Crystal	Symmetry	Case	Theory	Remark	Result
1T-hafnium(IV) selenide	P-3m1	isolated sheet, N = 3 layers	HSE06@PBE	-	electron affinity 4.71 eV
Pd2Si	P-62m	(10-10) surface, 11.1 Å film	DFT (LDA)	-	density of states within about 0.2 eV of the Fermi level 0.254 states/eV per atom
ordered Ga0.5Al0.5P0.5As0.5	R3m	Si dopant on a Ga site, 1 out of 7	B3LYP	doubtful	net spin moment of the cell 1 μB
B2 YRh (110)	Pm-3m	film 9.6 angstroms in thickness	rev-vdW-DF2	-	density of states within about 0.2 eV of the Fermi level 0.617 states/eV per atom